{"formula": "GaP (gallium phosphide)", "sg": "P-6m2, no. 187", "xc": "AM05", "density of states within about 0.2 eV of the Fermi level [states/eV per atom]": 0.401}
{"formula": "Y₇GaN₈ (yttrium gallium nitride)", "sg": "P-6m2, no. 187", "xc": "LAK", "remark": "doubtful", "electron effective mass [m_e]": 0.54}
{"formula": "KLaHfZrO₆", "sg": "I-4, no. 82", "xc": "MACE-MPA-0 (machine-learned potential)", "lowest optical phonon at the zone centre (negative if imaginary) [cm⁻¹]": -103.4}
{"formula": "BaCaTi₂O₆ (barium calcium titanium oxide)", "sg": "P4/mmm, no. 123", "case": "+1% uniaxial strain along [110]", "xc": "rVV10", "energy relative to the unstrained cell [meV/atom]": 0.990, "uniaxial stress, positive in tension [GPa]": 2.692}
{"formula": "Zn₃CdS₂SeTe", "sg": "Cm, no. 8", "case": "+1.5% biaxial strain in the (001) plane, other dimensions held", "xc": "r²SCAN", "mean distance to the nearest neighbour [Å]": 2.451, "shortest distance from Te to its first shell of neighbours [Å]": 2.599, "longest distance from Te to its first shell of neighbours [Å]": 2.747}
{"formula": "Ti-Ir-Al compound TiIr₄Al", "sg": "F-43m, no. 216", "xc": "DFT-LDA", "density of states within about 0.2 eV of the Fermi level [states/eV per atom]": 0.816}
{"formula": "Li₂NiMn₃O₈ (lithium nickel manganese oxide)", "sg": "R-3m, no. 166", "case": "-1% biaxial strain in the (0001) plane", "xc": "SevenNet-l3i5+D3(BJ) (machine-learned potential)", "remark": "not the ground state", "volume [Å³/atom]": 9.9}
{"formula": "NbSSe", "case": "sheet", "xc": "CHGNet 0.3.0 (machine-learned potential)", "mean in-plane Young's modulus of the sheet [N/m]": 31.08}